First-principles data

At the PET-OMat-S (machine-learned potential) level, Au3Cu3Sn2 [Amm2, no. 38] shows a volume of 17.5 Å³/atom.
At the LDA level, GeSe2Sn [P4mm, no. 99] shows a volume of 23.8 Å³/atom.